Simulation summary

Crystal & Space group & Case & Method & Remark & Result \\
\hline
monoclinic Hg$_{4}$CdZn$_{2}$STe$_{6}$ & Cm & - & r²SCAN & - & volume 31.8 Å³ per atom \\
trigonal Ga$_{2}$Pd$_{2}$LaBa & P$\bar{3}$m1 & Au incorporated on the Pd sublattice (Au$_{\mathrm{Pd}}$), 1 in 8 & r²SCAN & - & density of states within about 0.4 eV of the Fermi level 0.788 states/eV per atom \\
hexagonal InPdPtLa(10$\bar{1}$0) surface & P6$_{3}$mc & 4.0 Å film & r²SCAN & - & mean distance to the nearest neighbour 2.679 Å; distance between the film's outermost nuclei 2.694 Å; shortest distance between two atoms 2.660 Å \\
monoclinic AgNi$_{3}$Co$_{4}$ & P2/m & neutral antisite Ni on the Ag sublattice (Ni$_{\mathrm{Ag}}$), 32-atom cell, from the pure elements & r²SCAN & - & formation energy -1.23 eV \\
tetragonal Rb$_{2}$AsOF$_{5}$ & I4mm & neutral O vacancy (V$_{\mathrm{O}}$), 36-atom cell, from the pure elements & r2SCAN+D3(BJ)-ATM & - & formation energy 1.90 eV \\
half-Heusler SnCoTa & - & Mo incorporated on the Ta sublattice (Mo$_{\mathrm{Ta}}$), 1 in 8 & HSE06 & doubtful & net spin moment of the cell 0.250 μB; largest spin moment on one atom 0.210 μB \\
rhombohedral CoFe$_{3}$Si$_{4}$ & R3 & neutral interstitial C (C$_{\mathrm{i}}$), 32-atom cell, from the pure elements & PBEsol & - & formation energy 3.09 eV \\
tetragonal Ni$_{4}$Co$_{2}$Fe$_{3}$Mn$_{3}$ & P4mm & Pt incorporated on the Co sublattice (Pt$_{\mathrm{Co}}$) (next to 4 Co, 4 Fe and 4 Mn), 12.5% Pt & PBEsol & - & density of states within about 0.4 eV of the Fermi level 1.200 states/eV per atom; spin polarisation near the Fermi level 10.35 %; net spin moment of the cell 48.05 μB; largest spin moment on one atom 2.526 μB \\
orthorhombic SnNbTi$_{2}$(001) surface & Cmcm & 9.4 Å film & PET-OMat-S (machine-learned potential) & - & surface energy 1.66 J/m² \\
monoclinic TiZrS$_{4}$ & P2/m & two-dimensional crystal, 2 layers & r2SCAN+D3(BJ) & - & electron affinity 5.75 eV \\
MoO$_{2}$ & - & slab model of the (111) surface, about 8 Å thick, with Se for the outermost O & HSE06 & doubtful: the run may have ended in a false, metastable or unconverged electronic or spin state & net magnetic moment 0.22 μB per atom \\
trigonal NiPtSr$_{6}$ & P$\bar{3}$1c & - & BEEF-vdW & - & density of states within about 0.4 eV of the Fermi level 0.679 states/eV per atom \\
tetragonal Al$_{4}$Pt$_{3}$IrY$_{2}$ & P$\bar{4}$m2 & Sn incorporated on the Al sublattice (Sn$_{\mathrm{Al}}$) (site 1 of 3), 1 in 16 & r²SCAN & - & substitution energy 0.88 eV \\
tetragonal Cu$_{2}$PSe$_{4}$ & I$\bar{4}$2m & I incorporated on the Se sublattice (I$_{\mathrm{Se}}$), 1 in 20 & r²SCAN & - & substitution energy 0.10 eV \\
monoclinic SnGeSe$_{4}$ & P2/m & - & rev-vdW-DF2 & - & density of states within about 0.2 eV of the Fermi level 0.226 states/eV per atom \\
monoclinic Mg$_{2}$Ba$_{3}$As$_{4}$(010) surface & C2/m & 4.5 Å film & r²SCAN & - & ionization potential 2.70 eV \\
Ba5Bi2O2 & P4/mmm & Se substituting for Bi (12-fold site), 1 in 8 & TM & doubtful: the moment doesn't fit the electron count, so bands are partly filled on this k-mesh & net spin moment of the cell 0.749 μB; largest spin moment on one atom 0.016 μB \\
trigonal AlGa$_{5}$N$_{3}$As$_{3}$ & P31m & - & PBEsol & - & volume 16.5 Å³ per atom \\
U3O8 & P-62m & (10-10) surface, 5.9 Å film & r²SCAN & - & largest spin moment on one atom 1.077 μB \\
Li$_{10}$ZnAgCu$_2$ & C2, no. 5 & - & vdW-DF-C09 & - & volume 15.1 Å³ per atom \\
ZrNb3CN3 & P3m1 & (11-20) surface, 6.1 Å film & r²SCAN & - & surface energy 2.74 J/m² \\
monoclinic In$_{3}$Ag$_{2}$(100) surface & C2/m & 13.5 Å film & r²SCAN & - & mean distance to the nearest neighbour 2.873 Å; distance between the film's outermost nuclei 12.22 Å; shortest distance between two atoms 2.818 Å \\
tetragonal Zn$_{11}$Eu & I4$_{1}$/amd & - & PET-OMat-S (machine-learned potential) & - & elastic constant C44 40.11 GPa; Poisson's ratio (Hill average) 0.263 \\
SrCoAsO6 & P312 & - & PET-OMat-S+D3(BJ) (machine-learned potential) & - & volume 12.5 Å³ per atom \\
monoclinic Sr$_{4}$AsPClBr & P2/m & - & LDA & - & shear modulus (Hill average) 23.09 GPa; Young's modulus (Hill average) 57.59 GPa; Poisson's ratio (Hill average) 0.247; longitudinal speed of sound in a polycrystal 4.116 km/s; transverse speed of sound in a polycrystal 2.385 km/s; elastic Debye temperature 255.8 K \\
monoclinic Ga$_{4}$Co$_{2}$Zr$_{3}$ & C2/m & - & MACE-MPA-0 (machine-learned potential) & without LO-TO splitting & highest zone-center phonon frequency 279 cm⁻¹ \\
monoclinic ZrHfS$_{2}$Se$_{2}$ & Cm & two-dimensional crystal, 3 layers & GLLB-SC & - & calculated band gap 1.53 eV \\
tetragonal Sn$_{2}$PdMg$_{2}$(001) surface & I4$_{1}$/amd & 9.8 Å film & r2SCAN+D3(BJ)-ATM & - & surface energy 0.91 J/m² \\
triclinic In$_{10}$Sc$_{2}$CN$_{11}$ & P1 & - & OFR2 & - & largest spin moment on one atom 0.439 μB \\
orthorhombic CuAg$_{4}$(100) surface & Cmcm & 4.0 Å film & HSE06 & - & calculated band gap 0.00 eV \\
Rb2Te5 & C2/m & (001) surface, 15.3 Å film & vdW-DF2 & - & calculated band gap 0.35 eV \\
SrScP & P4/nmm & (100) surface, 16.6 Å film & r²SCAN & - & surface energy 0.84 J/m² \\